DFT results

We ran SevenNet-l3i5 (machine-learned potential) on the (100) surface of TiMoSi2 (space group Pmn21) (3.9 Å film) and found that its surface formation energy is 1.7 J/m².
We ran GGA-PBE on a (10-10)-oriented 4H-zinc sulphide surface (space group P63mc, #186) (d_slab = 13.3 Å) and found that its surface formation energy is 0.5 J/m².
We ran PET-MAD-S 1.6 (machine-learned potential) on the (010) surface of NbMo (space group Cmmm) (11.5 Å film) and found that its surface formation energy is 2.4 J/m².
When a (010)-oriented Al4P2AsSb surface (space group Cm, #8) (d_slab = 8.1 Å) is calculated with GGA-PBEsol (remark: doubtful: it includes the strain energy of another functional's geometry), the surface formation energy is 0.7 J/m².
When a (100)-oriented intermetallic Mn2Fe3 surface (space group C2/m, #12) (d_slab = 6.9 Å) is calculated with DFT-LDA (remark: doubtful), the surface formation energy is 3.8 J/m².
We ran PET-OMAD-S (machine-learned potential) on a (100)-oriented intermetallic TiW3 surface (space group C2/m, #12) (d_slab = 4.5 Å) and found that its surface formation energy is 3.1 J/m².
We ran GGA-PBE on a (110)-oriented fluorite-type cobalt disilicide surface (space group Fm-3m, #225) (d_slab = 3.8 Å) (remark: doubtful: it includes the strain energy of another functional's geometry) and found that its surface formation energy is 1.6 J/m².
We ran MACE-MPA-0 (machine-learned potential) on the (100) facet of titanium tungsten oxide (TiWO5) (space group Pmn21, #31) (d_slab = 3.8 Å) and found that its surface formation energy is 0.4 J/m².
When the (010) surface of WMn (space group Cmm2) (8.5 Å film) is calculated with GGA-PBEsol, the surface formation energy is 3.1 J/m².
When a (110)-oriented L10 MnGa surface (space group P4/mmm, #123) (d_slab = 13.4 Å) is calculated with GGA-PBE, the surface formation energy is 1.4 J/m².
When the (11-20) surface of MgZnO2 (space group P3m1) (8.2 Å film) is calculated with SevenNet-l3i5 (machine-learned potential), the surface formation energy is 1.1 J/m².
When a (100)-oriented ZrSi3O8 surface (space group Cmmm, #65) (d_slab = 9.1 Å) is calculated with rigid-ion Morse (force field), the surface formation energy is 2.0 J/m².